r2SCAN with HSE06 band edges gives a P interstitial (P$_{\mathrm{i}}$) in zincblende boron monoarsenide (remark: a lower state may be missing; not converged with the cell's size; a charge may not be stable) an acceptor level (-/0) above E$_{v}$ of 0.86 eV and an acceptor level (-/0) below E$_{c}$ of 0.96 eV.